compound, space group, system, method, remark, result
Nb₃Au₂, No. 139, "Pt substituting for Au, site fraction 1/10", hybrid DFT (HSE06), -, density of states within about 0.4 eV of the Fermi level 0.516 states/eV per atom
Ca₂AgGa₃Al₄, No. 21, "Hg substituting for Ga (4-fold site), site fraction 1/9", r²SCAN+SOC, -, density of states within about 0.4 eV of the Fermi level 0.272 states/eV per atom
Sr₃Pt, No. 149, "Au substituting for Pt, site fraction 1/6", DFT (PBEsol), -, density of states within about 0.4 eV of the Fermi level 0.646 states/eV per atom
Ti₄AgIn₃, No. 69, "Al substituting for In (next to 4 Ag and 8 Ti), site fraction 1/12", hybrid DFT (HSE06), -, density of states within about 0.4 eV of the Fermi level 0.709 states/eV per atom
NbPt₅Pd₂, No. 139, -, r²SCAN+SOC, -, density of states within about 0.4 eV of the Fermi level 0.803 states/eV per atom
Mg₂RhAl₄Ge₂, No. 12, "Zn substituting for Al, site fraction 1/16", hybrid DFT (HSE06), -, density of states within about 0.4 eV of the Fermi level 0.145 states/eV per atom
In₃Sn, No. 123, "neutral Sn vacancy, periodic cell with 32 atoms", r²SCAN+D3(BJ), doubtful, density of states within about 0.4 eV of the Fermi level 0.460 states/eV per atom
LiZr3, I4/mmm, "Hf substituting for Li, 1 in 8", vdW-DF3-opt1, -, density of states within about 0.4 eV of the Fermi level 1.106 states/eV per atom
MnFeCo₂, No. 119, -, DFT (PBEsol), doubtful, density of states within about 0.4 eV of the Fermi level 1.185 states/eV per atom; spin polarisation near the Fermi level -21.23 %; largest spin moment on one atom 2.247 μB
Ti₂NiB₂, No. 127, "Al substituting for Ni, site fraction 1/8", BEEF-vdW, -, density of states within about 0.4 eV of the Fermi level 0.596 states/eV per atom
Y₃TiGa₁₂, No. 123, "neutral Ga self-interstitial, periodic cell with 32 atoms", SCAN+rVV10, -, density of states within about 0.4 eV of the Fermi level 0.382 states/eV per atom
Ti3S4Te2, C2/m, -, DFT-LDA, -, density of states within about 0.4 eV of the Fermi level 0.390 states/eV per atom
Ba₂TiNbO₆, No. 225, "neutral Ti self-interstitial, periodic cell with 40 atoms", r²SCAN+SOC, -, density of states within about 0.4 eV of the Fermi level 0.239 states/eV per atom
SrTaIr2Al, I-4m2, -, DFT (r2SCAN), -, density of states within about 0.4 eV of the Fermi level 0.687 states/eV per atom
MgScTiS₄, No. 74, "neutral Sc antisite on the Mg site, periodic cell with 28 atoms", r²SCAN+D3(BJ), -, density of states within about 0.4 eV of the Fermi level 0.262 states/eV per atom; spin polarisation near the Fermi level 85.28 %; net spin moment of the cell 4.996 μB; largest spin moment on one atom 1.016 μB
3C-Ag, -, "Pt on a lattice site, x_Pt = 3.7%", r²SCAN+rVV10, doubtful, density of states within about 0.4 eV of the Fermi level 0.327 states/eV per atom
Pt₅Al₃, No. 55, "As substituting for Al (next to 2 Al and 10 Pt), site fraction 1/12", MS1, -, density of states within about 0.4 eV of the Fermi level 0.327 states/eV per atom
TiTa₆W, No. 200, "Hf substituting for Ti, site fraction 1/4", hybrid DFT (HSE06), -, density of states within about 0.4 eV of the Fermi level 0.633 states/eV per atom
La₂Pd₅Zn₂, No. 123, "Sr substituting for La (16-fold site), site fraction 1/8", hybrid DFT (HSE06), -, density of states within about 0.4 eV of the Fermi level 0.350 states/eV per atom
La₃Au₂Ag₃, No. 157, -, r²SCAN+SOC, -, density of states within about 0.4 eV of the Fermi level 0.714 states/eV per atom
MnAl₁₂, No. 204, "Pb substituting for Al, site fraction 1/24", DFT (PBEsol), -, density of states within about 0.4 eV of the Fermi level 0.327 states/eV per atom
1T-NbSe₂, -, -, DFT (r2SCAN), -, density of states within about 0.4 eV of the Fermi level 0.524 states/eV per atom
Ba3NbFe2O9, P-3m1, "neutral Ba vacancy (site 1 of 2), 30-atom cell", DFT-LDA, "doubtful: the average over energy may be far from the value at the Fermi level itself, and can even change the other way", density of states within about 0.4 eV of the Fermi level 0.281 states/eV per atom; spin polarisation near the Fermi level -11.63 %
Zr₃NbS₈, No. 166, -, rVV10, -, density of states within about 0.4 eV of the Fermi level 0.362 states/eV per atom
TaW₃S₅Se₃, No. 156, -, rVV10, -, density of states within about 0.4 eV of the Fermi level 0.203 states/eV per atom
AgCuAl6, Fm-3m, "neutral Al-on-Cu antisite, 32-atom cell", DFT (PBEsol), -, density of states within about 0.4 eV of the Fermi level 0.402 states/eV per atom
Ta₂PdC, No. 166, "neutral C vacancy, periodic cell with 28 atoms", DFT (r2SCAN), -, density of states within about 0.4 eV of the Fermi level 0.556 states/eV per atom
Ba₂RuIrGa₆, No. 225, "Ni substituting for Ru, site fraction 1/4", HISS, -, density of states within about 0.4 eV of the Fermi level 0.241 states/eV per atom
Rb2MoBr5I, I4mm, -, vdW-DF2, -, density of states within about 0.4 eV of the Fermi level 0.417 states/eV per atom; spin polarisation near the Fermi level 98.31 %; largest spin moment on one atom 1.667 μB
FeNi₂, No. 164, "neutral Fe antisite on the Ni site, periodic cell with 27 atoms", r²SCAN+rVV10, -, density of states within about 0.4 eV of the Fermi level 0.829 states/eV per atom; spin polarisation near the Fermi level -66.78 %; net spin moment of the cell 40.53 μB; largest spin moment on one atom 3.093 μB
Ta3AlC, Cmcm, "Hf substituting for Ta (15-fold site), 8.33% Hf", DFT (r2SCAN), -, density of states within about 0.4 eV of the Fermi level 0.376 states/eV per atom
W₂As₃, No. 12, "Ni substituting for W (6-fold site), site fraction 1/12", hybrid DFT (HSE06), -, density of states within about 0.4 eV of the Fermi level 0.278 states/eV per atom